r2SCAN gives Ni4Co8Pd3Pt (P3m1) (remark: doubtful: it includes the strain energy of another functional's geometry) an E_mix (ref. NiCo₂Pd and NiCo₂Pt, both P3m1) of -1.644 meV atom⁻¹.